First-principles data

RhPt$_{2}$Ga$_{2}$ (P$\bar{3}$m1), (0001) facet, 10.4 Å thick layer / PBEsol / E$_{surf}$: 1.52 J m-2